{"compound": "HfSe8Ta2Ti", "space_group": "Cm, no. 8", "system": "isolated sheet, 1 layer", "method": "HSE06+D3(BJ)", "work function φ [eV]": 5.01}
{"compound": "MgPd2Pt5", "space_group": "I4/mmm, no. 139", "system": "(100) surface, 7.8 Å film", "method": "HSE06", "work function φ [eV]": 5.05}
{"compound": "Ir3LaMg3Y2", "space_group": "Amm2, no. 38", "system": "(010) surface, 18.8 Å film", "method": "vdW-DF-C09", "work function φ [eV]": 2.55}
{"compound": "Ca3Mg2Al", "space_group": "P4/mmm", "system": "(110) surface, 8.1 Å film", "method": "PBEsol", "work function φ [eV]": 3.20}
{"compound": "TiV2", "space_group": "P63/mmc, no. 194", "system": "(10-10) surface, 13.0 Å film", "method": "HSE06", "work function φ [eV]": 4.02}
{"compound": "In3Zn2", "space_group": "P4/mbm, no. 127", "system": "(100) surface, 10.8 Å film", "method": "PBEsol", "work function φ [eV]": 4.16}
{"compound": "BaCu2In", "space_group": "R-3m", "system": "(11-20) surface, 4.5 Å film", "method": "HSE06", "work function φ [eV]": 2.95}
{"compound": "MoPt2-type Pt2W", "system": "(010) surface, 5.9 Å film", "method": "HSE06", "work function φ [eV]": 4.96}
{"compound": "BiIn", "space_group": "Pmmn, no. 59", "system": "(010) surface, 14.1 Å film", "method": "LDA", "work function φ [eV]": 4.08}
{"compound": "Ba2CuO4", "space_group": "I4/mmm, no. 139", "system": "(001) surface, 6.4 Å film", "method": "WC", "work function φ [eV]": 2.98}
{"compound": "Ca2Cu2Ga", "space_group": "Immm", "system": "(100) surface, 6.3 Å film", "method": "r²SCAN+D3(BJ)-ATM", "work function φ [eV]": 2.94}
{"compound": "AuAgIn", "space_group": "I4mm", "system": "(110) surface, 15.2 Å film", "method": "HSE06", "remark": "doubtful", "work function φ [eV]": 4.46}
{"compound": "Co2Si3", "system": "thin film exposing the (0001) face, about 9 Å thick, with Al for the outermost Si", "method": "r2SCAN", "work function φ [eV]": 3.92}
{"compound": "AsC2GeZr4", "space_group": "P-6m2, no. 187", "system": "(11-20) surface, 5.0 Å film", "method": "PBEsol", "work function φ [eV]": 3.52}
{"compound": "MgNiSi", "space_group": "Pnma, no. 62", "system": "(010) surface, 4.0 Å film", "method": "HSE06", "work function φ [eV]": 3.68}
{"compound": "YWO4", "space_group": "Cmmm", "system": "(010) surface, 6.9 Å film", "method": "r2SCAN", "work function φ [eV]": 3.78}